[DFT-PBE] HfVSe2Te2 (Pm, no. 6) (remark: doubtful: it includes the strain energy of another functional's geometry): ΔHf = -0.76 eV atom⁻¹
[PET-MAD-S 1.6 (machine-learned potential)] AlGa3As4 (Cm): ΔHf = -0.47 eV atom⁻¹
[PBE+D3(BJ)] HfPtS4 (P2/m): ΔHf = -0.99 eV atom⁻¹
[DFT-PBEsol] In2NAs (Pmc2_1, no. 26): ΔHf = 0.01 eV atom⁻¹